First-principles data

C18H48GeSi4 [No. 146] was studied in r2SCAN + SOC, where its r²SCAN energy gap with spin-orbit interaction equals 5.04 eV.
Within r2SCAN + SOC, C16H36Ag2N8O8 [No. 2] is found to have a r²SCAN energy gap with spin-orbit interaction of 3.81 eV.